Computed values

Within r2SCAN+rVV10, the band of the Si-Ge stretch of GeH3 bonded to Si (mixed with the motion of the slab's own bonds; 2 modes per cell) at the reacting site after the step Ge2H6(g) → GeH3* + GeH3* (at an adatom and the nearest rest atom (bare Si and bare Si)) on clean adatom-bearing Si(111)-2×2 (cell covering 1.5 square nanometres) (remark: the product may have lower forms; less sure, as it couples to atoms that were held) is found to have a proportion of the band due to the named motion of 63 %. The band of the wag of NH2 bonded to Si (mixed with the Si-N stretch of NH2 bonded to Hf and Si; one mode per cell) at the reacting site after the step N-H* + N-Hf(NH2)3* → (N)2Hf(NH2)2* + NH3 (earlier: HfCl4 binds at N-H and loses Cl as HCl, then NH3 replaces the grafted group's Cl with NH2, releasing HCl (three times)) on β-Si3N4(0001) with 6.0 NH2 and 6.0 NH per nm² (1.5 nm² cell) was studied in r2SCAN+rVV10 (remark: the product may have lower forms), where its proportion of the band due to the named motion equals 42 %. Within r2SCAN+rVV10, the band of the antisymmetric Mo-F stretch of F bonded to Mo (one mode per cell) at the reacting site after the step O-H* + O-MoF5* → (O)2MoF4* + HF (earlier: MoF6 binds at O-H and loses F as HF) on hydroxyl-covered (0001) face of alpha-Al2O3 with 15.3 bridged OH groups/nm² (cell covering 1.4 square nanometres) (remark: the product may have lower forms; less sure, as it couples to atoms that were held) is found to have a proportion of the band due to the named motion of 51 %. The band of the Si-O stretch of OH bonded to Al and Si (mixed with the Al-O stretch of OH bonded to Al; one mode per cell) at the reacting site after the step Al-O-H* + Hf(NMe2)4 → Al-O-Hf(NMe2)3* + HNMe2 (earlier: AlMe3 monomer binds at O-H and loses Me as CH4, then H2O replaces the grafted group's Me with OH, releasing CH4 (twice)) on hydroxylated α-cristobalite SiO2(101) (single silanols, 4.9 OH/nm²) (cell covering 1.6 square nanometres) was studied in r2SCAN+rVV10 (remark: the product may have lower forms; less sure, as it couples to atoms that were held), where its proportion of the band due to the named motion equals 65 %. The band of the skeletal bend at Mo bonded to Cl, two O and S (one mode per cell) at the reacting site after the step S-H* + MoO2Cl2 → S-MoO2Cl* + HCl on zinc-blende ZnS(110), with one H2S for each top Zn, a third of them split into SH and H (1.2 nm² cell) was studied in r2SCAN+rVV10 (remark: the product may have lower forms), where its proportion of the band due to the named motion equals 78 %. Within r2SCAN+rVV10, the band of the rock of CH3 bonded to C (4 modes per cell) at the reacting site after the step ZnEt* → Zn* + Et* (earlier: ZnEt2 dissociates at its bond to Et) on clean Ru(0001) surface (cell covering 1.0 square nanometres) (remark: the product may have lower forms) is found to have a proportion of the band due to the named motion of 70 %. Within r2SCAN+rVV10, the band of the antisymmetric Ti-N stretch of N bonded to Mo and three Ti (mixed with the antisymmetric Ti-N stretch of NH bonded to three Ti; Mo-Cl stretch of Cl bonded to Mo; one mode per cell) at the reacting site after the step N-H* + MoO2Cl2 → N-MoO2Cl* + HCl on TiN(111), with a full layer of NH in the places of the next N (0.9 nm² cell) (remark: an idealized termination; the product may have lower forms; less sure, as it couples to atoms that were held) is found to have a proportion of the band due to the named motion of 37 %. The band of the rock of CH2 bonded to C and Zn (mixed with the rock of CH3 bonded to C; one mode per cell) at the reacting site after the step O-H* + ZnEt2 → O-ZnEt* + C2H6 on amorphous InGaZnO4 with 6.9 OH/nm² (cell covering 1.2 square nanometres) was studied in r2SCAN+rVV10 (remark: one small patch, and a learned potential made the glass; noisy force constants; the product may have lower forms), where its proportion of the band due to the named motion equals 74 %. The band of the antisymmetric Hf-O stretch of O bonded to Hf and three Zn (mixed with the Zn-O stretch of O bonded to Hf and three Zn; one mode per cell) at the reacting site after the step HfCl4 → HfCl3* + Cl* on bare wurtzite ZnO(10-10) (1.3 nm² cell) was studied in r2SCAN+rVV10 (remark: the product may have lower forms; less sure, as it couples to atoms that were held), where its proportion of the band due to the named motion equals 54 %. Within r2SCAN+rVV10, the band of the bend of OH bonded to two Hf (mixed with the antisymmetric Hf-O stretch of OH bonded to two Hf; the 5th highest in wavenumber of 5 such; one mode per cell) at the reacting site before the step O-H* + HfCl4 → O-HfCl3* + HCl on hydroxylated m-HfO2(001) with 7.6 bridging OH/nm² (cell covering 1.1 square nanometres) (remark: less sure, as it couples to atoms that were held) is found to have a proportion of the band due to the named motion of 54 %. Within r2SCAN+rVV10, the band of the rock of CH3 bonded to Si (mixed with the antisymmetric Si-C stretch of CH3 bonded to Si; the 2nd highest in wavenumber of 3 such; 2 modes per cell) at the reacting site after the step SiMe3(NMe2) → SiMe3* + NMe2* on Ga2O3(010) (β phase, clean surface) (cell covering 1.4 square nanometres) (remark: the product may have lower forms) is found to have a proportion of the band due to the named motion of 57 %. The band of the bend of OH bonded to two Zr (the 3rd highest in wavenumber of 3 such; 3 modes per cell) at the reacting site before the step O-H* + MoO2Cl2 → O-MoO2Cl* + HCl on hydroxylated m-ZrO2(001) with 7.5 bridging OH/nm² (cell covering 1.1 square nanometres) was studied in r2SCAN+rVV10 (remark: less sure, as it couples to atoms that were held), where its proportion of the band due to the named motion equals 79 %. The band of the bend of OH bonded to three Rh (mixed with the antisymmetric Rh-O stretch of OH bonded to three Rh; 2 modes per cell) at the reacting site after the step H2O → OH* + H* (H2O dissociates at a bond to H) on clean Rh(111) surface (cell covering 1.0 square nanometres) was studied in r2SCAN+rVV10 (remark: the product may have lower forms), where its proportion of the band due to the named motion equals 79 %. The band of the twist of CH2 bonded to C and Ru (mixed with the rock of CH2 bonded to C and Ru; the higher in wavenumber of 2 such; one mode per cell) at the reacting site after the step Ru(dmbd)(CO)3 → Ru(dmbd)(CO)2* + CO* (dmbd = 2,3-dimethylbutadiene) on clean Al(111) surface (cell covering 1.1 square nanometres) was studied in r2SCAN+rVV10 (remark: the product may have lower forms), where its proportion of the band due to the named motion equals 62 %. The band of the scissor of CH2 bonded to C and Ir (mixed with the C-C stretch of CH2 bonded to C and Ir; one mode per cell) at the reacting site after the step Pt(MeCp)Me3 → C9H15Pt* + H* (Pt(MeCp)Me3 dissociates at a C-H bond of the ring's methyl) on clean Ir(111) surface (cell covering 1.0 square nanometres) was studied in r2SCAN+rVV10 (remark: the product may have lower forms), where its proportion of the band due to the named motion equals 59 %. The band of the in-plane vibration of H bonded to three Mo (mixed with the up-and-down vibration of H bonded to three Mo; the higher in wavenumber of 2 such; one mode per cell) at the reacting site after the step H2O → OH* + H* (H2O dissociates at a bond to H) on O/Mo(110) (2×1), 0.5 ML in threefold hollow sites (cell covering 1.1 square nanometres) was studied in r2SCAN+rVV10 (remark: the product may have lower forms), where its proportion of the band due to the named motion equals 67 %. Within r2SCAN+rVV10, the band of the rock of CH3 bonded to Si (mixed with the rock of CH3 bonded to Si and W; the higher in wavenumber of 2 such; one mode per cell) at the reacting site after the step SiMe3(NMe2) → SiMe3* + NMe2* on clean W(110) surface (cell covering 1.1 square nanometres) (remark: the product may have lower forms) is found to have a proportion of the band due to the named motion of 61 %. Within r2SCAN+rVV10, the band of the bend of CH bonded to two C and two Ta (mixed with the C-C stretch of CH bonded to two C and Ta; the highest in wavenumber of 9 such; one mode per cell) at the reacting site after the step RuCp2 → Ru(C5H5)* + C5H5* on clean Ta(110) surface (cell covering 1.2 square nanometres) (remark: the product may have lower forms) is found to have a proportion of the band due to the named motion of 63 %. The band of the bend of NH bonded to C and two Co (mixed with the bend of CH bonded to two C; the highest in wavenumber of 3 such; one mode per cell) at the reacting site after the step aniline → NHPh* + H* (aniline dissociates at a bond to H) on bare Co(0001) (0.8 nm² cell) was studied in r2SCAN+rVV10 (remark: the product may have lower forms), where its proportion of the band due to the named motion equals 52 %. The band of the antisymmetric Al-N stretch of NH bonded to three Al (one mode per cell) at the reacting site before the step N-H* + MoO2Cl2 → N-MoO2Cl* + HCl on (10-10) surface of AlN with one NH2 group bonded to each outermost aluminum and one hydrogen atom to each outermost nitrogen (cell covering 0.9 square nanometres) was studied in r2SCAN+rVV10 (remark: less sure, as it couples to atoms that were held), where its proportion of the band due to the named motion equals 77 %. Within r2SCAN+rVV10, the band of the bend of GaH bonded to three N (mixed with the antisymmetric Ga-N stretch of NH bonded to three Ga; skeletal bend at NH bonded to three Ga; one mode per cell) at the reacting site before the step H* + H* → H2(g) (at two bonded surface atoms (Ga-H and N-H)) on otherwise clean GaN(10-10) (cell covering 1.3 square nanometres) is found to have a proportion of the band due to the named motion of 42 %.